Simulation summary

* gaseous HfCl3(OiPr), name: trichloro(isopropoxo)hafnium: ωB97X-D3(BJ) Hirshfeld atomic charge of Hf 0.70 e, Hirshfeld charge on each Cl atom -0.20 e, net Hirshfeld charge on the OiPr ligand -0.09 e
* gaseous Hf(OMe)4(AsH3)⁺, doublet, rearranged, cation of: (arsine)tetramethoxohafnium: ωB97X-D3(BJ) Hirshfeld atomic charge of Hf 0.83 e, Hirshfeld spin density on Hf 0.05
* gaseous HfCl2(OiPr), name: dichloro(isopropoxo)hafnium: ωB97X-D3(BJ) Hirshfeld atomic charge of Hf 0.59 e, Hirshfeld charge on each Cl atom -0.23 e, net Hirshfeld charge on the OiPr ligand -0.13 e, Hirshfeld spin density on Hf 0.94, spin population (Hirshfeld) of each chlorine atom 0.02, Hirshfeld spin population on the isopropoxide ligand 0.01
* gaseous HfCp2Cl2⁺, doublet, cation of: dichlorobis(cyclopentadienyl)hafnium: ωB97X-D3(BJ) Hirshfeld atomic charge of Hf 0.53 e, least positive Hirshfeld charge on one cyclopentadienyl ligand 0.33 e, most positive Hirshfeld charge on one cyclopentadienyl ligand 0.46 e, Hirshfeld charge on each Cl atom -0.16 e, Hirshfeld spin density on Hf 0.01, lowest Hirshfeld spin population on one cyclopentadienyl ligand 0.31
* gaseous HfCp2Br⁻, singlet, anion of: bromobis(cyclopentadienyl)hafnium: ωB97X-D3(BJ) Hirshfeld atomic charge of Hf 0.28 e, Hirshfeld charge per Cp ligand -0.46 e, Hirshfeld atomic charge of Br -0.36 e
* gaseous HfH(NMe2)⁻, doublet, anion of: (dimethylamido)hydridohafnium: ωB97X-D3(BJ) Hirshfeld atomic charge of Hf -0.29 e, q_Hirshfeld(terminal H on central Hf) -0.28 e, net charge on the dimethylamino ligand from Hirshfeld population analysis -0.42 e, Hirshfeld spin density on Hf 0.97, Hirshfeld spin population of the monatomic H ligand on the central Hf 0.01, Hirshfeld spin population of the NMe2 group 0.02
* gaseous HfCl(OMe)3⁺, doublet, cation of: chlorotrimethoxohafnium: ωB97X-D3(BJ) Hirshfeld atomic charge of Hf 0.93 e, Hirshfeld atomic charge of Cl -0.16 e, lowest net charge (Hirshfeld) on an individual methoxido ligand -0.07 e, highest Hirshfeld charge on a methoxy ligand 0.38 e, Hirshfeld spin density on Hf 0.01, Hirshfeld spin density on Cl 0.00
* gaseous HfCl2(NEt2)⁻, singlet, anion of: dichloro(diethylamido)hafnium: ωB97X-D3(BJ) Hirshfeld atomic charge of Hf 0.04 e, Hirshfeld charge on each Cl atom -0.35 e, Hirshfeld charge of the diethylamido group -0.34 e
* gaseous HfCl3(O2CH)⁻, doublet, anion of: trichloro(formato)hafnium: ωB97X-D3(BJ) Hirshfeld atomic charge of Hf 0.39 e, Hirshfeld charge on each Cl atom -0.34 e, Hirshfeld charge on the formato ligand -0.37 e, Hirshfeld spin density on Hf 0.89, minimum stockholder (Hirshfeld) spin population at an individual Cl atom 0.01, maximum Hirshfeld net spin (α − β) at any one chlorine centre 0.02
* gaseous HfF2(NMe2), name: (dimethylamido)difluorohafnium: ωB97X-D3(BJ) Hirshfeld atomic charge of Hf 0.71 e, Hirshfeld charge on each F atom -0.30 e, net charge on the dimethylamino ligand from Hirshfeld population analysis -0.11 e, Hirshfeld spin density on Hf 0.95, spin population (Hirshfeld) of each fluorine atom 0.01, Hirshfeld spin population of the NMe2 group 0.03
* gaseous Hf(NMe2)4, name: tetrakis(dimethylamido)hafnium (TDMAH): ωB97X-D3(BJ) Hirshfeld atomic charge of Hf 0.70 e, Hirshfeld charge q(NMe2) of each dimethylamido ligand -0.17 e
* gaseous Hf(SiMe3)Cl3⁺, doublet, cation of: trichloro(trimethylsilyl)hafnium: ωB97X-D3(BJ) Hirshfeld atomic charge of Hf 0.72 e, Hirshfeld charge on the trimethylsilyl ligand 0.56 e, Hirshfeld charge on each Cl atom -0.10 e, Hirshfeld spin density on Hf 0.44, Hirshfeld spin population on the trimethylsilyl ligand 0.55, spin population (Hirshfeld) of each chlorine atom 0.00
* gaseous HfOBr⁺, singlet, cation of: bromooxohafnium: ωB97X-D3(BJ) Hirshfeld atomic charge of Hf 1.37 e, Hirshfeld atomic charge of O -0.37 e, Hirshfeld atomic charge of Br 0.00 e
* gaseous Hf(SiH3)4, name: tetrakis(silyl)hafnium: ωB97X-D3(BJ) Hirshfeld atomic charge of Hf 0.54 e, Hirshfeld charge on each silyl ligand -0.13 e
* gaseous HfFCl2⁻, singlet, anion of: dichlorofluorohafnium: ωB97X-D3(BJ) Hirshfeld atomic charge of Hf 0.01 e, Hirshfeld atomic charge of F -0.32 e, Hirshfeld charge on each Cl atom -0.35 e
* gaseous HfF3(OH), name: trifluoro(hydroxo)hafnium: ωB97X-D3(BJ) Hirshfeld atomic charge of Hf 1.01 e, Hirshfeld charge on each F atom -0.28 e, Hirshfeld charge on the OH ligand -0.18 e